DFT results

Calculations on ordered Ga0.5In0.5N (space group P3m1) (under 0.5 GPa pressure) with r2SCAN+D3(BJ) yield an atomic volume of 13.4 Å^3/atom.

Calculations on BiPd (space group R-3m) with MACE-MPA-0 (machine-learned potential) yield a formation energy per atom of -0.16 eV atom⁻¹.

Calculations on Ta3AlC2 (space group P63/mmc) (+1% biaxial strain in the (0001) plane) with DFT (PBEsol) yield an average DOS within approximately ±0.4 eV of the Fermi level of 0.226 states/eV per atom, an energy relative to the unstrained structure of 4.008 meV/atom and an average in-plane stress (σ_xx + σ_yy)/2 (tensile > 0) of 4.728 GPa.

Calculations on beta-silver bismuth diselenide (+0.8% (10-10) biaxial strain) with DFT (PBE) (remark: doubtful: the gap is so narrow that the bands may be crossed or inverted) yield a calculated minimum vertical band gap of 0.841 eV.

With PET-OMAD-S (machine-learned potential), we obtain for NbSi7C8 (space group P3m1) (remark: without LO-TO splitting) an ω_max(Γ) of 888 1/cm.

Calculations on VSnSe2S2 (space group P3m1) with optB88-vdW yield a calculated band gap of 0.00 eV.

Calculations on ordered Al0.25In0.75As (space group P-43m) with DFT (PBE) yield an atomic volume of 27.9 Å^3/atom.

With DFT (PBEsol), we obtain for InGaPAs (space group P3m1) (uniaxial [0001] strain of +2.25%) an atomic volume of 24.4 Å^3/atom.

Calculations on lanthanum yttriate (space group P3m1) with DFT (r2SCAN) yield a lowest Γ-point phonon frequency excluding acoustic modes (imaginary reported as negative) of 119.7 1/cm.

With PET-MAD-S 1.6 (machine-learned potential), we obtain for trigonal Te (space group P3221) (+3.6% uniaxial strain along [0001]) a lowest Γ-point phonon frequency excluding acoustic modes (imaginary reported as negative) of 77.29 1/cm.

With DFT (PBEsol), we obtain for LiSr4Mg (space group I422) (+3% biaxial strain in the (100) plane, other dimensions held) a nearest-neighbor distance averaged over all atoms of 3.653 Å, a min. Sr–1NN distance of 3.694 Å and a longest Sr bond length in the first coordination shell of 4.655 Å.

With SCAN, we obtain for Pb3HfZr2O9 (space group Cmmm) (remark: doubtful) a reciprocal of the direction-averaged inverse hole effective mass of 1.909 mₑ.